Relaxed structures from a DFT study of Sb on As's site at the As core of the 90° Shockley partial in GaAs (F-43m)

They can include metastable forms and reference structures, such as a clean host or a free molecule. Learned potentials proposed many of the starting structures, and made any amorphous part.

The defect in the dipole's cell (As287Ga288Sb), relaxed in r2SCAN:
576
Lattice="19.6274 -19.6999 0.0151 21.968 19.6999 -0.0305 0 0 16.0337" pbc="T T T"
As 20.435 -16.824 0.01
Ga 22.726 -15.996 0.01
As 15.687 -13.527 0.009
As 22.625 -13.539 0.007
Ga 18.008 -12.705 0.012
As 10.98 -10.248 0.021
As 17.974 -10.246 0.008
Ga 20.294 -9.432 0.006
As 20.327 -6.973 0.006
As 27.201 -6.992 0
Ga 22.644 -6.151 0.003
Ga 29.505 -6.207 0.019
Ga 8.595 -6.112 0.017
Ga 15.706 -6.137 0
As 36.235 -3.809 -0.007
As 8.503 -3.657 0.016
As 22.766 -3.691 0.001
As 29.562 -3.749 0.013
Ga 3.81 -2.862 0.014
Ga 18.192 -2.867 0
Ga 25.084 -2.862 -0.007
As 18.534 -0.424 0
Ga 1.107 0.417 0.022
As 35.478 2.828 0.013
As 21.135 2.871 -0.005
As 28.138 2.866 -0.014
Ga 16.639 3.748 -0.001
Ga 23.462 3.71 -0.006
Ga 37.78 3.714 -0.003
As 30.584 6.14 0.049
As 16.709 6.182 0.005
As 23.578 6.165 -0.002
Ga 19.002 6.988 -0.002
Ga 25.906 6.982 0.004
Ga 32.939 6.962 0
As 12.133 9.405 -0.013
As 19.023 9.435 0.003
As 25.944 9.442 -0.001
Ga 14.429 10.197 0.026
Ga 21.319 10.265 -0.006
Ga 28.269 10.27 0.01
As 21.28 12.719 -0.009
As 28.245 12.732 -0.006
Ga 16.691 13.451 -0.006
Ga 23.582 13.546 -0.012
As 23.473 16 -0.021
Ga 18.852 16.796 -0.018
As 3.447 -0.413 0.077
Ga 7.908 0.398 0.057
As 14.406 12.635 0.069
Ga 31.876 -3.043 0.229
Ga 30.501 3.668 0.183
Ga 13.888 0.616 0.268
As 32.435 -0.663 0.753
Ga 11.644 0.607 1.302
As 34.732 -0.631 1.749
Ga 12.18 -6.046 1.943
As 12.242 -3.566 1.851
As 28.791 -0.475 1.949
Ga 24.323 0.427 1.934
As 10.969 2.928 1.893
Ga 8.704 7.008 1.944
As 16.998 -16.815 2.019
Ga 19.299 -15.982 2.019
As 19.175 -13.53 2.012
As 26.047 -13.507 1.988
Ga 14.476 -12.741 2.014
Ga 21.481 -12.713 2.01
As 14.468 -10.259 2.008
As 21.443 -10.258 2.007
As 28.306 -10.261 1.988
Ga 30.615 -9.514 2.001
Ga 9.817 -9.382 2.03
Ga 16.804 -9.431 2.014
Ga 23.744 -9.433 2.007
As 30.607 -7.087 2.008
As 16.842 -6.963 2.019
As 23.771 -6.98 2.005
As 9.829 -6.891 2.016
Ga 19.18 -6.151 2.011
Ga 26.075 -6.175 2.001
As 5.024 -3.665 2.026
As 19.307 -3.692 2.016
As 26.168 -3.717 1.998
Ga 35.113 -3.051 2.012
Ga 21.643 -2.858 2.001
Ga 28.472 -2.934 2.013
Ga 14.686 -2.808 1.978
As 21.97 -0.41 1.984
Ga 17.501 0.41 2.031
Ga 39.278 0.431 1.975
As 4.24 2.873 1.999
As 17.713 2.867 2.003
As 24.614 2.876 1.994
Ga 34.156 3.58 2.002
Ga 20.014 3.698 2.003
Ga 26.975 3.678 2.013
Ga 6.494 3.753 1.959
Ga 13.211 3.816 1.968
As 27.08 6.148 2.004
As 34.102 6.079 1.994
As 13.269 6.235 2.001
As 20.125 6.153 2.003
Ga 15.573 6.979 2.01
Ga 22.431 6.989 2.003
As 15.581 9.414 2.026
As 22.47 9.447 2.001
As 29.456 9.454 2.021
Ga 17.87 10.234 2.009
Ga 24.784 10.276 2.002
As 17.834 12.681 2.01
As 24.76 12.736 1.996
Ga 20.116 13.522 1.997
Ga 27.077 13.575 2.001
As 20.007 15.976 1.986
Ga 22.286 16.817 1.982
As 21.961 19.273 1.987
Ga 32.895 -6.321 2.12
Ga 7.346 -2.79 2.063
As 15.211 -0.399 2.06
Ga 4.649 0.425 2.065
Ga 29.423 6.974 2.053
As 32.863 -3.894 2.249
As 7.031 -0.337 2.202
As 31.699 2.778 2.162
Ga 31.032 0.4 2.454
As 11.756 -0.361 3.632
Ga 11.193 -2.749 3.913
As 38.077 -0.431 3.915
Ga 27.645 0.408 3.904
Ga 35.694 0.412 3.882
Ga 9.859 3.799 3.922
As 9.847 6.231 3.941
As 20.447 -16.822 4.021
Ga 22.738 -15.994 4.022
As 15.678 -13.542 4.014
As 22.622 -13.543 4.014
Ga 18.002 -12.717 4.014
Ga 24.913 -12.722 4.007
As 10.981 -10.258 4.026
As 17.973 -10.258 4.012
As 24.867 -10.276 4.008
Ga 27.162 -9.48 3.998
Ga 13.305 -9.385 4.004
Ga 20.293 -9.44 4.011
As 20.329 -6.983 4.01
As 27.16 -7.046 4.005
As 13.325 -6.897 3.982
Ga 29.469 -6.337 4.011
Ga 22.642 -6.154 4.007
Ga 15.682 -6.108 4.02
Ga 8.673 -5.996 4.027
As 29.462 -3.921 4.001
As 36.241 -3.775 4.037
As 22.762 -3.698 4.002
As 15.779 -3.643 4.029
As 8.7 -3.49 4.03
Ga 3.784 -2.873 4.019
Ga 25.075 -2.875 3.998
Ga 18.161 -2.849 4.017
As 3.444 -0.419 4.018
As 25.347 -0.421 3.973
Ga 1.129 0.423 3.996
Ga 14.054 0.394 4.046
Ga 20.87 0.42 4.023
As 28.14 2.833 4.025
As 14.282 2.867 3.955
As 21.143 2.871 4.005
As 35.415 2.856 3.991
As 7.576 2.998 3.988
Ga 16.576 3.68 4
Ga 23.469 3.706 4.001
Ga 37.756 3.7 3.977
As 16.679 6.134 4.012
As 23.59 6.168 4.002
Ga 32.937 6.948 4.008
Ga 12.136 7.013 4.003
Ga 18.977 6.958 4.006
Ga 25.918 6.996 4.004
As 12.129 9.439 4.01
As 19.01 9.41 4.008
As 25.966 9.465 4.002
Ga 14.44 10.184 4.041
Ga 21.306 10.251 4.005
Ga 28.295 10.317 4.015
As 21.271 12.706 4.001
As 28.304 12.797 4.002
Ga 16.69 13.474 4.022
Ga 23.571 13.535 3.997
As 23.456 15.989 3.988
Ga 18.853 16.817 3.982
As 18.523 -0.407 4.075
Ga 30.565 3.615 4.148
As 30.591 6.104 4.074
As 14.426 12.611 4.084
Ga 31.672 -3.05 4.243
Ga 8.071 0.608 4.287
As 31.155 -0.643 4.77
Ga 10.309 0.598 5.326
As 28.851 -0.622 5.762
As 34.777 -0.481 5.93
Ga 39.251 0.42 5.929
As 10.94 2.921 5.905
As 16.96 -16.824 6.015
Ga 19.274 -15.995 6.02
As 19.163 -13.54 6.021
As 26.046 -13.504 6.025
Ga 14.509 -12.7 6.018
Ga 21.472 -12.723 6.02
As 21.433 -10.267 6.018
As 28.31 -10.262 6.002
As 14.486 -10.233 6.005
Ga 30.611 -9.488 6.03
Ga 9.816 -9.388 6.029
Ga 16.818 -9.423 6.015
Ga 23.735 -9.444 6.01
As 30.604 -7.057 6.039
As 16.856 -6.963 6.009
As 23.757 -6.994 6.013
As 9.828 -6.898 6.028
Ga 19.189 -6.152 6.013
Ga 26.061 -6.204 6.011
Ga 12.176 -6.05 6.007
As 26.128 -3.757 6.011
As 4.998 -3.692 6.015
As 19.318 -3.697 6.008
As 12.229 -3.564 6.005
Ga 28.427 -3.027 5.986
Ga 21.653 -2.864 6.009
Ga 35.08 -2.947 6.02
Ga 7.307 -2.808 6.014
As 21.987 -0.417 6.017
Ga 24.304 0.44 5.997
As 4.239 2.878 6.013
As 17.688 2.862 6.011
As 24.611 2.885 6.008
Ga 13.23 3.709 5.969
Ga 20.001 3.686 6.004
Ga 26.966 3.702 6
Ga 34.236 3.692 6.035
Ga 6.503 3.756 6.018
As 20.118 6.145 6.009
As 13.256 6.158 5.991
As 27.073 6.164 6.013
As 34.154 6.154 6.01
Ga 8.711 6.999 5.962
Ga 15.554 6.951 6.018
Ga 22.427 6.979 6.004
Ga 29.416 6.981 6.048
As 15.576 9.392 6.04
As 22.466 9.437 6.006
As 29.453 9.458 6.022
Ga 17.868 10.216 6.013
Ga 24.779 10.263 6.005
As 17.841 12.662 6.013
As 24.749 12.721 5.999
Ga 20.117 13.528 6.003
Ga 27.063 13.557 5.997
As 20.007 15.987 5.991
Ga 22.288 16.827 5.991
As 21.975 19.287 5.966
Ga 32.9 -6.297 6.094
Ga 14.641 -2.781 6.056
As 6.751 -0.4 6.094
Ga 4.472 0.415 6.055
Ga 17.323 0.417 6.071
As 31.909 2.824 6.149
As 32.869 -3.862 6.174
As 14.931 -0.332 6.197
Ga 32.549 0.441 6.46
As 10.199 -0.387 7.636
Ga 10.816 -2.773 7.912
As 25.506 -0.421 7.938
Ga 27.898 0.42 7.897
Ga 35.93 0.391 7.885
Ga 9.874 3.769 7.925
As 20.438 -16.824 8.023
Ga 22.729 -15.995 8.025
As 15.681 -13.53 8.026
As 22.626 -13.538 8.023
Ga 18.004 -12.708 8.027
Ga 24.909 -12.68 8.016
As 10.98 -10.248 8.037
As 17.971 -10.248 8.024
As 24.88 -10.236 8.016
Ga 13.315 -9.413 8.014
Ga 20.292 -9.433 8.022
Ga 27.184 -9.439 8.005
As 20.326 -6.975 8.022
As 27.202 -6.991 8.016
As 13.356 -6.941 7.99
Ga 22.643 -6.152 8.019
Ga 29.506 -6.204 8.036
Ga 8.595 -6.111 8.033
Ga 15.705 -6.139 8.017
As 36.229 -3.798 8.006
As 8.504 -3.656 8.033
As 15.832 -3.683 8.011
As 22.765 -3.692 8.017
As 29.563 -3.746 8.029
Ga 3.81 -2.861 8.031
Ga 18.191 -2.869 8.017
Ga 25.084 -2.863 8.01
As 18.533 -0.425 8.017
As 38.226 -0.437 7.967
Ga 1.107 0.417 8.038
Ga 20.852 0.421 7.999
As 35.444 2.828 8.02
As 7.631 2.879 7.999
As 21.131 2.87 8.01
As 28.176 2.86 7.979
As 14.357 2.998 8.007
Ga 16.637 3.747 8.017
Ga 23.455 3.711 8.004
Ga 37.758 3.712 8.004
As 30.597 6.111 8.044
As 9.841 6.202 7.961
As 16.709 6.181 8.023
As 23.576 6.165 8.012
Ga 12.139 6.975 7.992
Ga 19.001 6.988 8.015
Ga 25.904 6.984 8.015
Ga 32.935 6.962 8.013
As 12.134 9.406 8.004
As 19.023 9.434 8.02
As 25.943 9.444 8.013
Ga 14.43 10.197 8.043
Ga 21.318 10.265 8.011
Ga 28.267 10.275 8.022
As 21.281 12.72 8.008
As 28.244 12.736 8.008
Ga 16.688 13.46 8.009
Ga 23.582 13.547 8.005
As 23.474 16.001 7.995
Ga 18.849 16.798 7.998
As 3.447 -0.412 8.094
Ga 7.909 0.398 8.074
Ga 30.58 3.622 8.082
As 14.406 12.636 8.085
Ga 31.873 -3.02 8.233
Ga 13.888 0.615 8.285
As 32.432 -0.63 8.741
Ga 11.644 0.607 9.319
As 34.725 -0.619 9.762
As 12.242 -3.565 9.868
Ga 24.324 0.427 9.947
As 10.969 2.928 9.911
As 16.998 -16.815 10.019
Ga 19.299 -15.982 10.028
As 19.175 -13.53 10.027
As 26.047 -13.507 10.004
Ga 14.476 -12.74 10.032
Ga 21.481 -12.713 10.025
As 14.468 -10.258 10.025
As 21.442 -10.258 10.023
As 28.306 -10.261 10.005
Ga 30.615 -9.514 10.018
Ga 9.817 -9.381 10.044
Ga 16.804 -9.43 10.031
Ga 23.744 -9.433 10.023
As 30.606 -7.087 10.025
As 16.842 -6.963 10.035
As 23.77 -6.981 10.021
As 9.829 -6.891 10.032
Ga 19.18 -6.151 10.028
Ga 26.075 -6.176 10.018
Ga 12.18 -6.046 9.959
As 5.024 -3.665 10.043
As 19.307 -3.691 10.033
As 26.167 -3.718 10.014
Ga 35.107 -3.04 10.027
Ga 21.644 -2.858 10.018
Ga 28.471 -2.936 10.03
Ga 14.686 -2.808 9.995
As 28.794 -0.477 9.963
As 21.971 -0.41 10
Ga 17.501 0.409 10.047
Ga 39.276 0.431 9.988
As 4.24 2.873 10.015
As 17.713 2.866 10.021
As 24.614 2.876 9.995
Ga 34.152 3.582 10.024
Ga 20.014 3.698 10.019
Ga 26.975 3.679 9.996
Ga 6.494 3.753 9.976
Ga 13.211 3.817 9.985
As 27.081 6.149 10.011
As 34.103 6.08 10.009
As 13.27 6.235 10.018
As 20.125 6.152 10.019
Ga 8.704 7.008 9.961
Ga 15.573 6.98 10.027
Ga 22.431 6.989 10.018
Ga 29.426 6.972 10.043
As 15.581 9.415 10.043
As 22.47 9.447 10.018
As 29.457 9.452 10.023
Ga 17.87 10.235 10.024
Ga 24.784 10.276 10.017
As 17.834 12.682 10.022
As 24.76 12.736 10.012
Ga 20.116 13.523 10.013
Ga 27.078 13.575 10.018
As 20.006 15.976 10
Ga 22.285 16.817 9.997
As 21.96 19.273 10.002
Ga 32.892 -6.314 10.13
Ga 7.346 -2.79 10.08
As 15.211 -0.399 10.076
Ga 4.649 0.425 10.082
As 31.696 2.777 10.123
As 7.031 -0.337 10.219
As 32.857 -3.884 10.252
Ga 31.037 0.397 10.468
As 11.756 -0.361 11.649
Ga 11.193 -2.749 11.929
As 38.081 -0.431 11.931
Ga 27.647 0.404 11.914
Ga 35.7 0.413 11.898
Ga 9.858 3.799 11.94
As 20.443 -16.823 12.034
Ga 22.735 -15.994 12.037
As 15.683 -13.538 12.031
As 22.62 -13.544 12.03
Ga 18.006 -12.714 12.03
Ga 24.911 -12.724 12.024
As 10.982 -10.256 12.042
As 17.976 -10.255 12.029
As 24.865 -10.278 12.024
Ga 27.159 -9.484 12.014
Ga 13.307 -9.381 12.021
Ga 20.295 -9.438 12.027
As 27.154 -7.051 12.022
As 20.331 -6.981 12.027
As 13.325 -6.894 11.999
Ga 29.463 -6.346 12.029
Ga 22.643 -6.153 12.023
Ga 15.683 -6.106 12.037
Ga 8.673 -5.997 12.044
As 29.453 -3.933 12.018
As 36.243 -3.781 12.044
As 22.762 -3.697 12.019
As 15.78 -3.641 12.046
As 8.7 -3.491 12.047
Ga 3.784 -2.874 12.035
Ga 25.076 -2.875 12.015
Ga 18.162 -2.848 12.034
As 3.444 -0.42 12.034
As 25.347 -0.421 11.989
Ga 1.128 0.423 12.012
Ga 20.872 0.42 12.039
As 28.1 2.839 12.018
As 14.283 2.867 11.973
As 21.149 2.872 12.019
As 35.45 2.86 11.992
As 7.574 2.997 12.005
Ga 16.577 3.68 12.018
Ga 23.477 3.706 12.011
Ga 30.482 3.659 12.044
Ga 37.78 3.704 11.983
As 16.68 6.135 12.029
As 9.846 6.23 11.958
As 23.592 6.167 12.016
Ga 12.136 7.013 12.02
Ga 18.978 6.958 12.022
Ga 25.92 6.994 12.014
Ga 32.943 6.95 12.021
As 12.128 9.44 12.026
As 19.011 9.41 12.023
As 25.967 9.463 12.017
Ga 21.306 10.25 12.022
Ga 28.298 10.309 12.026
As 21.271 12.706 12.017
As 28.305 12.792 12.016
Ga 16.69 13.471 12.034
Ga 23.572 13.534 12.013
As 23.456 15.988 12.004
Ga 18.854 16.816 11.997
As 18.524 -0.406 12.091
Ga 14.054 0.394 12.063
As 30.581 6.132 12.069
Ga 14.438 10.188 12.055
As 14.423 12.617 12.097
Ga 31.665 -3.069 12.249
Ga 8.07 0.608 12.305
As 31.163 -0.675 12.773
Ga 10.309 0.598 13.343
As 28.86 -0.619 13.776
As 34.816 -0.514 13.948
Ga 39.253 0.42 13.947
As 10.94 2.921 13.921
As 16.966 -16.823 14.032
Ga 19.278 -15.995 14.037
As 19.164 -13.539 14.038
As 26.045 -13.505 14.042
Ga 14.527 -12.676 14.035
Ga 21.472 -12.722 14.037
As 21.434 -10.266 14.035
As 28.309 -10.263 14.019
As 14.496 -10.215 14.022
Ga 30.61 -9.489 14.047
Ga 9.817 -9.388 14.046
Ga 16.827 -9.412 14.032
Ga 23.735 -9.444 14.027
As 16.86 -6.956 14.026
As 23.757 -6.993 14.03
As 9.828 -6.898 14.045
Ga 26.061 -6.203 14.028
Ga 19.193 -6.147 14.03
Ga 12.176 -6.049 14.024
As 26.129 -3.755 14.028
As 4.999 -3.696 14.031
As 19.32 -3.694 14.025
As 12.23 -3.563 14.022
Ga 28.428 -3.024 14.002
Ga 35.093 -2.971 14.036
Ga 21.655 -2.862 14.026
Ga 7.306 -2.809 14.03
As 21.988 -0.416 14.034
Ga 24.305 0.44 14.013
As 4.236 2.877 14.03
As 17.692 2.863 14.028
As 24.61 2.886 14.024
Ga 13.23 3.71 13.986
Ga 20.008 3.686 14.02
Ga 26.961 3.71 14.018
Ga 34.347 3.731 14.043
Ga 6.5 3.755 14.035
As 20.121 6.145 14.026
As 13.256 6.159 14.007
As 27.069 6.168 14.029
As 34.179 6.183 14.026
Ga 8.71 6.998 13.979
Ga 15.553 6.953 14.034
Ga 22.43 6.977 14.021
As 22.467 9.435 14.023
As 29.454 9.458 14.039
Ga 17.868 10.215 14.028
Ga 24.781 10.26 14.021
As 17.841 12.66 14.027
As 24.75 12.719 14.016
Ga 20.116 13.527 14.019
Ga 27.065 13.552 14.014
As 20.007 15.985 14.007
Ga 22.288 16.827 14.007
As 21.977 19.286 13.982
As 30.604 -7.059 14.056
Ga 32.9 -6.295 14.111
Ga 14.642 -2.78 14.073
As 6.75 -0.4 14.111
Ga 4.47 0.415 14.072
Ga 17.324 0.418 14.088
Ga 29.411 6.981 14.064
As 15.574 9.395 14.055
As 32.87 -3.862 14.189
As 14.932 -0.332 14.214
Sb 31.884 2.826 14.158
Ga 32.586 0.321 14.492
As 10.198 -0.388 15.653
Ga 10.815 -2.774 15.929
Ga 27.897 0.421 15.917
Ga 35.938 0.386 15.908
Ga 9.873 3.768 15.941
Ga 24.908 -12.68 16.033
As 24.879 -10.237 16.033
Ga 13.316 -9.41 16.031
Ga 27.183 -9.441 16.022
As 13.356 -6.939 16.007
As 15.833 -3.682 16.028
As 25.505 -0.419 15.956
As 38.233 -0.439 15.987
Ga 20.853 0.422 16.017
As 7.63 2.878 16.015
As 14.358 2.998 16.023
As 9.841 6.202 15.978
Ga 12.138 6.975 16.009
